First-principles data

DFT-LDA gives an antiparallel bilayer of CdBr2 sliding from AbC AcB to AbC BaC stacking (sites lettered from the bottom, anions in capitals) (remark: not checked against measurements) a lattice constant (fixed at the lone layer's) of 3.891 Å, a change in the electrostatic potential step (vacuum above minus below) of -9.7 mV, a switchable 2D polarization (half the magnitude of the change in the vertical dipole per area) of 0.043 pC/m, a sliding barrier of 13.07 meV per unit cell, a sliding barrier per area of 0.997 meV/Å² and a peak interlayer shear stress of 229 MPa. r²SCAN+rVV10 predicts that the reaction Ti-O + H2 → Ti-H + H-O of one molecule with one Ti-O bond in SrTiO3 in non-crystalline form (at one 1.99 Å bond picked as typical, with the attacked Ti bonded to 5 O, and the leaving O to 2 Ti and 2 Sr at angles of 86°, 97° and 101° to the bond, with the molecule beside it, before it reacts) (remark: a learned potential made the glass) has a distance from the attacked Ti to the leaving O of 2.01 Å, a distance from the attacked Ti to the molecule's attacking H of 4.17 Å, a distance from the molecule's attacking H to the transferred H of 0.75 Å and a distance from the leaving O to the transferred H of 3.85 Å. DD-PBE0 on r²SCAN geometries predicts that amorphous CaMgSi2O6 with one added Ru atom (net charge +1, Fermi energy at midgap, cell average over ground-state sites) (remark: not checked against measurements; a learned potential made the glass) has a solution energy (against a free Ru atom) of -2.43 eV. transition-state theory with Eckart tunneling on ωB97M-V//ωB97X-D3(BJ) gives the gas-phase protolysis MoCp2Cl2 + HCOOH → Mo(HCOO)Cp2Cl + HCl (remark: this method missed its lab check on rates; spin-contaminated) a log10 of the rate constant in cm³ molecule⁻¹ s⁻¹ (100 °C, high-pressure limit) of -26.1, a log10 of the rate constant in cm³ molecule⁻¹ s⁻¹ (200 °C, high-pressure limit) of -23.8, a log10 of the rate constant in cm³ molecule⁻¹ s⁻¹ (300 °C, high-pressure limit) of -22.3 and a log10 of the rate constant in cm³ molecule⁻¹ s⁻¹ (400 °C, high-pressure limit) of -21.2.